ReTiPb<sub>2</sub>O<sub>6</sub> (C2/m) by r2SCAN meta-GGA -> density 9.91 g/cm3, cohesive energy (E<sub>coh</sub>) 5.45 eV/atom, DOS(E<sub>F</sub>) 0.047 per eV per atom
LaCN<sub>2</sub> (R-3m) by r2SCAN+rVV10 -> density 4.57 g/cm3, signed distance to the hull of all other phases (positive above) 257 meV/atom, cohesive energy (E<sub>coh</sub>) 6.18 eV/atom, DOS(E<sub>F</sub>) 0.46 per eV per atom
CoRaLi<sub>2</sub>O<sub>4</sub> (I-42m) by r2SCAN+U -> density 5.53 g/cm3, signed distance to the hull of all other phases (positive above) 93 meV/atom
KAg3Bi2O6 (C2) by r2SCAN meta-GGA -> density 6.78 g/cm3, cohesive energy (E<sub>coh</sub>) 3.45 eV/atom